When an O atom (neighbours Zn at 1.85 Å (which has 3 O), Ga at 1.92 Å (4 O), Zn at 2.14 Å (4 O), In at 2.41 Å (6 O); 1.92 Å from the defect) at an O vacancy (charge +2; the missing O was bonded to 1 Ga and 2 Zn; nearest metals Zn at 2.0 Å, Zn at 2.0 Å, Ga at 2.6 Å, Ga at 2.9 Å and In at 3.7 Å) in amorphous-phase InGaZnO4 is calculated with LAK with a full core hole on r2SCAN geometries (remark: such values missed their lab check; a learned potential made the glass; includes a lasting rearrangement of the glass), the chemical shift of the O K absorption edge onset vs. the same atom with the defect absent is 0.27 eV and the change in oxygen K-edge X-ray absorption centroid energy from that of the same atom without the defect is -0.19 eV.